First-principles data

Task: estimate the PBEsol result for a neutral platinum antisite on the tin site (6-fold site) in Pt2AgSn4 [R-3m] (28-atom supercell, elemental reference states).
Answer: defect formation enthalpy ΔHf 1.22 eV

Q: What does PBEsol give for a neutral carbon vacancy (site 3 of 4) in Ti5V3C4 [Cm] (36-atom supercell, elemental reference states)?
A: The defect formation enthalpy ΔHf is 2.62 eV.

Task: estimate the HSE06 result for a neutral zinc vacancy (site 4 of 5) in Sr2Zn7Al [P-4m2] (30-atom supercell, elemental reference states) (remark: doubtful: it includes the strain energy of another functional's geometry).
Answer: defect formation enthalpy ΔHf 0.99 eV

Task: estimate the HSE06 result for a neutral platinum vacancy in Pt2PdF9 [P321] (36-atom supercell, elemental reference states) (remark: doubtful: it includes the strain energy of another functional's geometry).
Answer: defect formation enthalpy ΔHf -0.11 eV

Q: What does MACE-MPA-0 (machine-learned potential) give for a neutral aluminum vacancy (next to 8 Al and 4 Cu) in TaCuAl6 [P4/mmm] (32-atom supercell, elemental reference states)?
A: The defect formation enthalpy ΔHf is -0.06 eV.

Q: What does rSCAN give for a neutral silver vacancy in ZrAg3S4 [P-43m] (32-atom supercell, elemental reference states) (remark: doubtful: it includes the strain energy of another functional's geometry)?
A: The defect formation enthalpy ΔHf is 1.45 eV.

Q: What does HSE06 give for a neutral tungsten antisite on the molybdenum site in Zr2WMoC4 [P2/m] (32-atom supercell, elemental reference states) (remark: doubtful: it includes the strain energy of another functional's geometry)?
A: The defect formation enthalpy ΔHf is -0.03 eV.

Task: estimate the PBEsol result for a neutral selenium vacancy (site 2 of 2) in ordered Mg0.5Cd0.5Se [Pmc21] (32-atom supercell, elemental reference states).
Answer: defect formation enthalpy ΔHf 3.04 eV

Q: What does r2SCAN+D3(BJ)-ATM give for a neutral titanium antisite on the thorium site in ThZrTiO6 [Cm] (36-atom supercell, elemental reference states)?
A: The defect formation enthalpy ΔHf is 4.22 eV.

Task: estimate the HSE06+D3(BJ) result for a neutral bromine vacancy (3-fold site) in RbTaSBr4 [C2] (28-atom supercell, elemental reference states) (remark: doubtful: it includes the strain energy of another functional's geometry).
Answer: defect formation enthalpy ΔHf 3.09 eV

Q: What does PBEsol give for a neutral V interstitial in V4AgTe8 [I-4m2] (26-atom cell, from the pure elements)?
A: The defect formation enthalpy ΔHf is 1.08 eV.

Q: What does SG4 give for a neutral yttrium vacancy (site 1 of 3) in Y5Pd4Ga [P4/mmm] (40-atom supercell, elemental reference states) (remark: doubtful: it includes the strain energy of another functional's geometry)?
A: The defect formation enthalpy ΔHf is 2.74 eV.